Simulation summary

| crystal | symmetry | system | method | remark | result |
|---|---|---|---|---|---|
| sinoite (disilicon dinitride oxide) | - | Zn_Si, charge -1, spin 1/2, about C1 symmetry, nucleus: Si with 1 O at 1.62 Å and 3 N at 1.71 to 1.73 Å, 1.73 Å from the atom with the most spin, the higher in isotropic coupling's size of 2 such | PBEsol on HSE06 geometries | - | Voronoi spin population of the atom 0.001 electrons |
| aluminum | Fm-3m | freestanding [111]-oriented nanowire, 2.1 nm in diameter,, periodic cell of 151 atoms, current parallel to the wire, at 300 K | RPBE on rescaled r2SCAN geometries | not checked against measurements; the k-mesh may miscount a channel | ballistic conductance G_b 37.6 G₀; ballistic Landauer conductance per cross-sectional area G/A 0.810 ×10¹⁵ S/m²; ballistic G/A as a fraction of the bulk value 0.555; (σ/τ)/(σ/τ)_bulk at equal constant τ 0.291 |
| the gas-phase reaction W(NH2)6 → W(NH2)5 + NH2 | - | - | CCSD(T)//PBE0-D3(BJ) | not checked against measurements | reaction enthalpy for bond cleavage at 298 K 221.8 kJ/mol |
| alpha-quartz SiO2 | P3221 | interstitial K, net spin 1 μB at charge 0 and 0 μB at charge -1, in a metastable form at charge -1 | r2SCAN meta-GGA | one charge is never the lowest (negative U); from an extrapolated curve; such barriers missed their lab check, and real ones can be far lower | Marcus barrier for electron capture in charge state 0 0.21 eV |
| diamond cubic silicon | Fd-3m | Au_Si-C_Si pair, charge -1, spin 1, about C3v symmetry, nucleus: Au with 1 C at 2.26 Å and 3 Si at 2.46 to 2.47 Å, part of the defect and with the most spin | DD-PBE0 on HSE06 geometries | - | Voronoi spin population of the atom 0.358 electrons |
| SiH3CH3(ads) on TiSi(210) (Si-term., b < c < a) | - | - | RPBE//rev-vdW-DF2 | the same calculation in rev-vdW-DF2 missed its lab check | adsorption energy E_ads (negative = bound) -0.38 eV; reaction energy to form it from the gases CH4, SiH4 and H2 -0.05 eV |
| gaseous CO | - | name: carbon monoxide | ωB97X-D3(BJ) | - | Hirshfeld charge on C 0.10 e; Hirshfeld charge on O -0.10 e |
| Mg-doped antipolar orthorhombic Pbca ZrO2 with 3.12% Mg on the cation sites and 1.56% charge-compensating O vacancies on the O sites | - | epitaxially strained to the (001) plane of the polar phase at +3% biaxial strain, in its own lowest-energy orientation, single Zr31MgO63 SQS | r2SCAN+rVV10 | - | average Bader charge of Mg 1.77 e; average Bader charge of Zr 2.69 e; average Bader charge of O -1.35 e |
| initially bare InP(110), after adsorbing 5.4 F per nm² | - | reaction F(g) → F(surface), 1.47 nm² cell | RPBE//r2SCAN+rVV10 | r2SCAN+rVV10 missed its lab check on metals; a rebuilt layer, which a real surface needn't reach | mean energy of reaction for building up this coverage from zero -3.99 eV |
| cobalt | P6_3/mmc | (0001) cleavage through a layer of substitutional Al on Co sites, Al coverage 4.78 atoms nm⁻² or 1 per 4 primitive 1×1 cells, no net cell charge, cleavage through a 1.98 Å interlayer gap | DFT (PBEsol) | not checked against measurements | change in rigid work of separation per Al atom relative to the pure crystal -0.43 eV; peak tensile stress in unrelaxed cleavage 34.4 GPa; relative change in peak traction with respect to the pure crystal -5.1 % |
| electron-induced cleavage of a free WO(OH)2 molecule into neutral WO(OH), the OH⁺ fragment ion and 2 outgoing electrons | - | - | B2GP-PLYP-D3(BJ)//ωB97X-D3(BJ) | not checked against measurements | thermochemical onset at 0 K 18.34 eV |
| Mn substituting for Sc at the Σ5 (310)[001] symmetric tilt grain boundary in L12 Al3Sc | - | 0.95 at/nm² of solute | LDA + Landauer transport | the same calculation in r2SCAN missed its lab check on pure metals' clean boundaries; what a magnetic solute adds depends strongly on the functional; may not be converged | solute-induced increase in specific grain boundary resistance 0.23 fΩ m²; area-specific resistance 1.99 fΩ m²; mean electron reflectance 53.6 %; G/A (Landauer) 0.2691 ×10¹⁵ S/m² |
| reaction AlH2(Me-amd)* → AlH2* + Me-amd* on Al-terminated θ-CuAl2(001) | - | Me-amd: N,N'-dimethylacetamidinate | rev-vdW-DF2 | this method puts whole depositions too far uphill | energy of reaction with all species adsorbed separately 0.13 eV |
| reaction MoH2Cp2* → MoHCp2* + H* on Si-terminated tetragonal MoSi2(112) | - | - | harmonic transition-state theory on RPBE//rev-vdW-DF2 | - | log10 of the forward rate constant in s⁻¹ at 200 °C 7.6; log10 of the forward rate constant in s⁻¹ at 300 °C 8.5; log10 of the forward rate constant in s⁻¹ at 400 °C 9.2; log10(k_rev/s⁻¹) at 300 °C, per site at unit coverages 4.4; log10 of the reaction probability per incident gas molecule at 300 °C -8.6 |
| clean Cu(111) surface | - | N atom (bonded to 2 C and Si, and to Cu of the surface; one of 2 alike) of intact adsorbed SiMe2(NMe2)2, adsorption density 1.14 nm⁻² | r2SCAN on r2SCAN+rVV10 geometries | - | atoms-in-molecules (AIM) charge on N in the ground state -1.46 e |
| tetragonal (P42/nmc) ZrO2 with Sc on 6.25% of the cation sites and compensating vacancies on 1.56% of the O sites | - | clamped to the polar phase's (001) plane at -3% biaxial strain, in its own lowest orientation, one quasi-random Zr30Sc2O63 cell | DFT-LDA | the same calculation in r2SCAN+rVV10 missed its lab check | relative energy with respect to the ferroelectric Pca2_1 film -48.4 meV per formula unit |
| gas-phase reaction AsH2Cl⁻ → AsHCl + H⁻ | - | - | ωB97M-V//ωB97X-D3(BJ) | not checked against measurements | dissociation energy at 0 K 3.02 eV |
| gaseous imidazole | - | N atom (bonded to H and 2 C), isolated, in vacuum | r2SCAN ΔSCF on r2SCAN+rVV10 geometries | - | E_B(N 1s) (E_vac = 0, calibrated to one experimental line) 406.74 eV; N 1s CLS relative to N coordinated to 3 H in an isolated NH3 molecule 1.22 eV; initial-state contribution to the nitrogen 1s chemical shift from nitrogen with 3 bonded hydrogen neighbours in NH3 vapour 2.34 eV; electronic relaxation part of the nitrogen 1s XPS shift, referenced to N attached to 3 H in NH3 vapour -1.12 eV |
| ferroelectric Pca2_1 Hf0.5Zr0.5O2(001) film sandwiched between Mo(110) electrodes under short-circuit conditions | - | 8 cation planes thick, ordered alloy, bcc Mo strained to fit the film, abrupt single-domain model, polarization counted from cubic fluorite, with 1/6 O removed for each outermost cation at its top interface, polarized away from the top interface, planes counted from the interface that the polarization points away from | r2SCAN+rVV10 | not checked against measurements | cation ⟨q_Bader⟩ in cation layer 1 2.41 e; cation ⟨q_Bader⟩ in cation layer 2 2.67 e; cation ⟨q_Bader⟩ in cation layer 3 2.67 e; cation ⟨q_Bader⟩ in cation layer 4 2.67 e; cation ⟨q_Bader⟩ in cation layer 5 2.67 e; cation ⟨q_Bader⟩ in cation layer 6 2.67 e |
| OH-terminated amorphous InGaZnO4 (6.9 OH nm⁻²) | - | surface Ga atom (bonded to 4 O, and to O of the adsorbate; 2.3 Å below the adsorbate-free surface's top heavy atom) beside intact adsorbed MeOH, adsorption density 0.86 nm⁻² | r2SCAN+rVV10 | one small patch, and a learned potential made the glass; the surface is metastable, as it has a lower form; at best metastable, as a reacted form is lower | shortest Ga–O bond 1.86 Å; largest bond length d(Ga–O) 1.96 Å; bond length between surface Ga and adsorbate O 2.14 Å |
| diamond (carbon) | - | Mg_C, charge +1, spin 3/2, about Td symmetry, nucleus: C with 4 C at 1.49 to 1.55 Å, 1.49 Å from the atom with the most spin, mean of 12 alike | DD-PBE0 on HSE06 geometries | - | ¹³C isotropic hyperfine parameter a_iso -4.99 MHz; dipolar part of the ¹³C hyperfine interaction, (A∥ − A_iso)/2 0.97 MHz; Voronoi spin population of the atom 0.011 electrons |
| rutile TiO2 with 2 Ga for Ti and 1 O vacancy in 8 formula units | - | lowest arrangement found, (101) film clamped to the lattice of RuO2, space group P1, the ideal rutile cell's axes | DFT (PBEsol) | the same calculation in r2SCAN+rVV10 missed its lab check; for one orientation of the dopants; r2SCAN+rVV10 missed a lab check of how strain shifts anatase's soft mode; undoped rutile TiO2 comes out much too soft | frequency of the a-polarised soft phonon 66 cm⁻¹; soft-mode wavenumber along b 66 cm⁻¹; polar soft-mode frequency ω_SM along c 133 cm⁻¹; fraction of the a-axis ionic permittivity due to the soft mode 0.24; relative contribution of the soft mode to the lattice dielectric constant along b 0.18; fraction of the c-axis ionic permittivity due to the soft mode 0.22 |
| Zr(NEtMe)4 adsorbed on 4H-SiC(0001), with one OH on each top Si atom | - | intact molecule, surface coverage 0.56 nm^-2 | ωB97M-V//r2SCAN+rVV10 | not checked against measurements; an idealized termination | adsorption energy (negative if bound) -0.93 eV |
| gas-phase ligand exchange RuCp2 + AlCl3 → RuCpCl + AlCpCl2 | - | - | transition-state theory with Eckart tunneling on PW6B95-D3(BJ)//ωB97X-D3(BJ) | not checked against measurements; in ωB97M-V at 300 °C it's limited by the products' separation, so only an upper bound | log₁₀ of the rate coefficient in cm³ molecule⁻¹ s⁻¹ at 100 °C in the high-pressure limit -38.8; log₁₀ of the rate coefficient in cm³ molecule⁻¹ s⁻¹ at 200 °C in the high-pressure limit -31.8; log₁₀ of the rate coefficient in cm³ molecule⁻¹ s⁻¹ at 300 °C in the high-pressure limit -27.3; log₁₀ of the rate coefficient in cm³ molecule⁻¹ s⁻¹ at 400 °C in the high-pressure limit -24.1 |
| Ru(tmm)(CO) adsorbed on Ru(10-15) | - | tmm: trimethylenemethane | r2SCAN+rVV10//rev-vdW-DF2 | the same calculation in rev-vdW-DF2 missed its lab check | formation energy referenced to solid Ru and gas-phase CH4, H2O and H2 3.26 eV |
| zincblende aluminum phosphide | F-43m | Ni_Al, at the chemical-potential limit giving the lowest formation energy, Δμ(Ni) = -0.66 eV, Δμ(Al) = -1.19 eV (elemental references) | r2SCAN with HSE06 band edges | an unsure finite-size correction; not checked against measurements | defect formation energy of the -3 charge state for E_F at the valence band edge 8.58 eV |
| Cu at the Σ5 (310)[001] symmetric tilt grain boundary in bcc Mo | - | 1.27 at/nm² of solute | DFT (PBEsol) | the same calculation in r2SCAN missed its lab check | segregation energy at the most stable site, relative to the most stable site in bulk Mo (negative = bound) -0.49 eV |
| Si–Si pair (neutral atoms, isolated) | - | lowest-energy state found, classical scattering from the repulsive branch, as a function of c.m. collision energy | scalar-relativistic r2SCAN | not checked against measurements | transport cross section at 100 eV 2.73 Å²; transport cross section at 300 eV 1.46 Å²; transport cross section at 1000 eV 0.677 Å²; transport cross section at 3000 eV 0.268 Å² |
| first transition state in the aqueous oxidation of the Ga-As bond of Ga(OH)2(H2O)-AsH2 (a cluster model of GaAs) by H2O2 | - | 3 further explicit waters, etchant at 1 mol/L, multistep oxidation; at this point: As-O forms, O-O breaks and 2 H transfers | B3LYP-D4/C-PCM | - | Ga(central)–As(leaving) bond length 2.434 Å; imaginary-mode frequency ν_i (magnitude) 541 cm⁻¹ |
| gas-phase reaction SiCl3N(C(CH3)(NCH3))(CH3) → CH3NC(CH3)NCH2 + SiHCl3 | - | - | CCSD(T)//PBE0-D3(BJ) | the same calculation in ωB97M-V missed its lab check on main-group barriers | ΔH‡ at 298 K for one step 254.8 kJ/mol |
| amorphous Al2O3 with 7.2 F atoms/nm² | - | F atom (bonded to Mo, and to Al of the surface) of intact adsorbed MoF6, adsorption density 0.90 nm⁻² | r2SCAN+rVV10 | one small patch, and a learned potential made the glass; the surface is metastable, as it has a lower form; at best metastable, as a reacted form is lower | F–Mo bond length 1.95 Å; bond length between adsorbate F and surface Al 1.95 Å; height above the topmost non-hydrogen atom of the adsorbate-free surface 0.0 Å |
| Y–O bond cleavage in YF2(H2O)-OY(OH)2(H2O) (a cluster model of Y2O3) by HF2⁻ in aqueous solution | - | 3 additional explicit waters, etchant concentration 1 mol/L, via initial coordination of the entering group to the metal | PBE0-D3(BJ)/SMD//B3LYP-D4 | this method missed its lab check; includes the metal's uptake of water; the metal may hold too few waters; forms with a further bridge, which can be much lower, were left out | free energy of the pre-reaction complex with respect to the isolated reactants at 25 °C -75.0 kJ/mol; Gibbs free energy of the first transition state (Y-F bond formation) relative to the separated reactants at 25 °C -46.7 kJ/mol; Gibbs free energy of the first intermediate (bond intact, new non-water ligand on the metal) relative to the separated reactants at 25 °C -101.1 kJ/mol; Gibbs free energy of TS2 (Y–F bond formation) relative to the separated reactants at 25 °C -70.2 kJ/mol; relative Gibbs energy ΔG of INT2 (bond uncleaved, incoming non-water group bound to the metal, 25 °C, separated reactants as zero) -112.4 kJ/mol; ΔG(separated reactants → product complex) at 25 °C -82.7 kJ/mol |